Computed values

BaZnGa [Pnma], (010) surface, 9.7 Å film by PBEsol → workfunction 2.61 eV
Hf4CN [I41md], (110) surface, 5.3 Å film by HSE06 → DOS within ~0.2 eV of E<sub>F</sub> 0.545 states/eV per atom